Simulation summary

FeCo₃Ga₄ (#123), (110) surface
functional: r²SCAN
E_vac − EF: 4.8 eV

La2Cu2Sn (Cmmm), (041) surface
functional: r²SCAN
E_vac − EF: 2.8 eV

fct CoPt, (101) surface
functional: r2SCAN+rVV10
E_vac − EF: 5.2 eV

Zr5TaN6 (C2/m), (10-1) surface
functional: r²SCAN
E_vac − EF: 2.3 eV

Y₂Al₃Si (#166), (11-23) surface
functional: r²SCAN
E_vac − EF: 3.6 eV

Zr4N (Cmce), (110) surface
functional: GGA-PBEsol
E_vac − EF: 3.5 eV

DyTl₃ (#221), (110) surface
functional: r²SCAN
E_vac − EF: 3.8 eV

V₂Cr₂C₃ (#12), (101) surface, non-spin-polarized
functional: GGA-PBEsol
E_vac − EF: 4.3 eV